Formula  Space group  Case  Method  Remark  Average DOS within approximately ±0.2 eV of the Fermi level [states/eV per atom]
PdAuSn4Sb4  C222, #21  -1.2% uniaxial strain along [010]  PBE  doubtful  0.485